Calculated properties

HgAs4 [P212121], temperature: 600, bands: hse06, carriers: electrons, doping: 19 | strained cells' levels (r2SCAN, without spin-orbit coupling) | electrons' deformation potential 0.9 eV
Te5S [C2], temperature: 600, bands: hse06, carriers: electrons, doping: 19 | strained cells' levels (r2SCAN, without spin-orbit coupling) | electrons' deformation potential 2.5 eV
NaGaBiSb3 [Pnma], temperature: 600, bands: hse06, carriers: electrons, doping: 19 | strained cells' levels (r2SCAN, without spin-orbit coupling) | electrons' deformation potential 3.2 eV
GeO2 [I41/amd], temperature: 300, bands: hse06, carriers: electrons, doping: 19 | strained cells' levels (r2SCAN, without spin-orbit coupling) | electrons' deformation potential 11.7 eV